According to HSE06 on r²SCAN geometries, the (111) CTB in GaP (F-43m) (a rotation twin, under 2% tensile biaxial strain in the plane, repeated every 34 Å) (remark: not checked against measurements) has a calculated reference band gap, defect-free bulk of 1.994 eV.

According to rev-vdW-DF2//r²SCAN+rVV10, NH2 on 1 ML H-capped 4H-SiC(0001) (one H atop each top Si) (coverage 1.02 per nm², reacted: NH3 (with H from the surface, on Si)) (remark: not checked against measurements; electrons probably enter the slab's conduction band, so it's sensitive to the cell and method; other products may be lower) has a reaction energy for chemisorption from the gas, with reaction at the surface (negative = exothermic) of -1.50 eV.

At the harmonic transition-state theory on r²SCAN+rVV10//rev-vdW-DF2 level, the surface reaction H2O_ad → OH_ad + H_ad on Si-terminated MoSi2(112) (tetragonal phase) in the presence of 14.5 coadsorbed O per nm² (1.24 nm² cell) (remark: the same calculation in rev-vdW-DF2 missed its lab check on clean surfaces' barriers; the layer has a lower arrangement that the search missed; the barrier may be too high, as the path starts above the reactants' lowest state; the surface itself rearranges; the layer rearranges into a higher form than its reference, and a lower one may exist; may include a further rebuilding of the surface; any barrier to entering the layer is left out) shows a log10 of the reactive sticking coefficient at 300 °C, neglecting site blocking by the layer of -2.7.

According to rev-vdW-DF2, surface-bound atomic carbon on rhodium (110) (1.6 C atoms/nm², most stable site) (remark: this method missed its lab check on pure metals) has a C adsorption energy relative to gas-phase CH4 − 2 H2 (negative = exothermic) of 1.12 eV.

At the r²SCAN ΔSCF on r²SCAN+rVV10 geometries level, an Al atom (in C2H5Al; bonded to C, and to 3 O of the surface) of the adsorbed product of the step O-H* + O-AlEt2* → (O)2AlEt* + C2H6 (earlier: AlEt3 monomer binds at O-H and loses Et as C2H6) on hydroxylated α-Al2O3(0001), with 15.3 bridging OH per nm² (coverage 0.73 per nm²) (remark: not checked against measurements; the product may have lower forms) shows a shift in Al 2p3/2 binding energy from that of Al bonded to 3 C in triethylaluminium vapour of -1.61 eV, an initial-state part of the Al 2p3/2 shift (relative to Al bonded to 3 C in gaseous AlEt3) of -0.90 eV and a final-state (screening) part of the Al 2p3/2 shift (relative to Al bonded to 3 C in gaseous AlEt3) of -0.71 eV.

At the transition-state theory on rev-vdW-DF2//r²SCAN+rVV10 level, FC6H4NH2 adsorbed on bare Ru(0001) (1.01 nm² cell) (remark: this method missed its lab check on desorption) shows an Arrhenius desorption activation energy of the intact molecule at 250 °C of 2.88 eV, a log10(k_des/s⁻¹) for molecular desorption at 150 °C of -15.3, a log10(k_des/s⁻¹) for molecular desorption at 250 °C of -8.7, a log10(k_des/s⁻¹) for molecular desorption at 350 °C of -4.3 and a log10(k_des/s⁻¹) for molecular desorption at 450 °C of -1.1.

At the r²SCAN + Boltzmann transport with a constant mean free path level, rock-salt YTe (Fm-3m) (r2SCAN structure) (remark: not checked against measurements; without dispersion, so weakly bound layers or chains may lie too far apart; the lattice has imaginary phonons at 295 K in one or more functionals) shows a relative resistivity change in a transverse magnetic field (orbital effect, averaged over three axes, B times mean free path of 100 T nm) of 0.89 %, a relative resistivity change in a transverse magnetic field (orbital effect, averaged over three axes, B times mean free path of 1000 T nm) of 14 %, a three-axis-averaged longitudinal orbital magnetoresistance at Bλ = 100 T·nm of 0.57 % and a three-axis-averaged longitudinal orbital magnetoresistance at Bλ = 1000 T·nm of 3.9 %.

According to r²SCAN+rVV10, the reaction Si-O + NH3 → Si-NH2 + H-O of one molecule with one Si-O bond in Si2N2O with an amorphous structure (at one 1.63 Å bond picked for a low transition state, with the attacked Si bonded to 3 O and 1 N, and the leaving O to 2 Si at an angle of 122° to the bond, with the molecule beside it, before it reacts) (remark: a learned potential made the glass) has a net Bader charge of the silicon atom under attack of 3.20 e, an AIM charge on the departing oxygen atom of -1.63 e, a Bader charge q of the N from the incoming molecule of -1.42 e and a Bader charge of the transferred hydrogen of 0.47 e.

According to rev-vdW-DF2, adsorbed cyclo-CCCHCHCHCH on the (111) surface of molybdenum has a sum of net atomic Bader charges over the adsorbate of -1.58 e, a work function shift on adsorption at 1 adsorbate per 1.2 nm² of -0.34 eV and a highest harmonic wavenumber of the adsorbate of 3068 cm^-1.

According to r2SCAN, an O atom (bonded to 2 In and 1 Zn; 2.48 Å from the defect) at interstitial H (charge -1; as a hydroxyl; nearest metals Ga at 2.4 Å, In at 2.6 Å, Zn at 2.7 Å, In at 2.7 Å and In at 2.9 Å) in amorphous oxide with a metal composition of In:Ga:Zn = 3:1:2 (remark: such values missed their lab check; a learned potential made the glass; metals trap two of the electrons, and in HSE06 such forms are almost never as stable as charge +1; includes a lasting rearrangement of the glass) has a C_Q (e²qQ/h) of ¹⁷O of 5.46 MHz and an asymmetry parameter of the nuclear quadrupole interaction of 0.18.

According to ωB97M(2)//PBE0-D3(BJ), the gas-phase reaction Bi(vinyl)3 → BiH(vinyl)2 + C2H2 (remark: not checked against measurements; a lower saddle may have been missed) has a ΔH^‡(298 K), single step of 286.7 kJ/mol.

According to r²SCAN with HSE06 band edges, a Nb-on-Zr substitution (Nb_{Zr}) in ZrO2 (P4_2/nmc) (remark: such peaks were too low in GaN; this method missed its lab check on levels) has a PL peak position for radiative hole capture by the 0 charge state of 3.28 eV.